Simulation summary

Mo₂V₃ (R3̄m)
functional: BEEF-vdW
V/N: 14 Å³ per atom

carbon dioxide (CO₂) (Pnma), 2 GPa
functional: HSE06+D3
remark: doubtful: two programs disagree under rev-vdW-DF2
b-axis length: 4.986 Å

PtNb2S6 (C2/m)
functional: TM
N(E) within ~0.2 eV of EF: 0.145 states/eV per atom

Mg₂BaAs₂O₈ (R3̄)
functional: HSE06
calculated band gap Eg: 5.8 eV

GaNiV (P6₃/mmc)
functional: r2SCAN
V/N: 12 Å³ per atom

Sn₂SeO₅ (P4̄2₁c), with the lattice vectors of Sn₂SO₅
functional: r2SCAN
calculated direct gap Eg,dir: 3.008 eV

InCu₂AgCo₂ (P3m1)
functional: MS-B86bl
N(E) within ~0.2 eV of EF: 0.763 states/eV per atom
DOS spin polarization near EF: -56.02 %
highest spin magnetic moment among all atomic sites: 1.581 μB

Zn₃Ni₂CoIr₃Y₆ (Imm2)
functional: PBEsol
N(E) within ~0.4 eV of EF: 0.663 states/eV per atom

Ni₃Pt₂ (I4/mmm)
functional: HSEsol
remark: doubtful
V/N: 13 Å³ per atom

AgCuGeS₃ (Cm), -2.25% (001) biaxial strain, out-of-plane dimension fixed
functional: HSE06
calculated direct gap Eg,dir: 0.825 eV

BiSnY₄S₂ (P2/m)
functional: PBEsol
remark: without LO-TO splitting
highest optical phonon frequency at Γ: 261 cm^-1

Au₃Ti (Pmmn)
functional: EV93
N(E) within ~0.2 eV of EF: 0.668 states/eV per atom